monoclinic Ba3InGe in C2/m, #12 by r2SCAN -> mean atoms-in-molecules (AIM) charge on Ba 1.05 e, mean atoms-in-molecules (AIM) charge on In -1.51 e, mean atoms-in-molecules (AIM) charge on Ge -1.63 e
triclinic C14H12BrNO in P-1, #2 by r²SCAN+rVV10 -> mean atoms-in-molecules (AIM) charge on C 0.11 e, mean atoms-in-molecules (AIM) charge on H 0.10 e, mean atoms-in-molecules (AIM) charge on O -1.20 e, mean atoms-in-molecules (AIM) charge on N -1.30 e, mean atoms-in-molecules (AIM) charge on Br -0.12 e
RaLuSi4N7 in P63mc by r2SCAN -> mean atoms-in-molecules (AIM) charge on Ra 1.51 e, mean atoms-in-molecules (AIM) charge on Lu 2.14 e, mean atoms-in-molecules (AIM) charge on Si 3.13 e, mean atoms-in-molecules (AIM) charge on N -2.31 e
monoclinic Na2ZnCl2F2 in C2/m, #12 by r2SCAN -> mean atoms-in-molecules (AIM) charge on Na 0.90 e, mean atoms-in-molecules (AIM) charge on Zn 1.36 e, mean atoms-in-molecules (AIM) charge on Cl -0.75 e, mean atoms-in-molecules (AIM) charge on F -0.82 e